Calculated properties

We ran PBE+D3(BJ) on MgPbSe₂ [P6̄m2] and found that its formation energy is -0.60 eV/atom.

When Si₂GeSb₄ [P2₁/m] is calculated with PBE, the formation energy is 0.33 eV/atom.

When Pb₂AsTaO₆ [Fm3̄m] is calculated with SevenNet-l3i5 (machine-learned potential), the formation energy is -1.59 eV/atom.

We ran PBE+rVV10L on Ta4C3Si [P63/mmc] (remark: doubtful: it includes the strain energy of another functional's geometry) and found that its formation energy is -0.61 eV/atom.